- t-LaVO4: r²SCAN clamped-ion permittivity ε∞ computed with the r2SCAN functional 3.94
- Ga3Ge (Fm-3m), (211)-oriented surface: RPBE (remark: on (211), next to Ga) RPBE activation energy for CO2 dissociation from the gas phase 1.768 eV, RPBE energy of the CO2 dissociation transition state relative to the gas-phase molecule and clean surface 1.77 eV